{"compound": "GeRhTe3", "system": "freestanding sheet", "method": "vdW-DF-C09", "calculated max. energy gap near E_F [eV]": 0.646, "calculated energy of the lowest unoccupied state relative to the highest occupied state [eV]": 0.646}
{"compound": "demicheleite-(Cl) (BiSCl)", "system": "substitutional Mg on the Bi site, 1-in-8 replacement", "method": "HSE06+D3(BJ)", "calculated max. energy gap near E_F [eV]": 2.235, "calculated energy of the lowest unoccupied state relative to the highest occupied state [eV]": 0.000, "measured": "undoped BiSCl (SbSI type, Pnma): band gap = 1.89 eV"}